First-principles data

compound & symmetry & system & theory & remark & ¹⁷⁷Hf isotropic hyperfine parameter a$_{iso}$ [MHz] & ¹⁷⁷Hf anisotropic hyperfine parameter b (A∥ = a + 2b) [MHz] \\
\hline
HfSiO4 & I41/amd & Si on Hf's site next to Y on Hf's site, charge 0, spin 1/2, about Cs symmetry, nucleus: Hf with 8 O at 2.08 to 2.29 Å, 4.13 Å from the atom with the most spin & HSE06 & a lower, rearranged state exists; the isotropic part lacks core polarization & -1.57 & 0.15 \\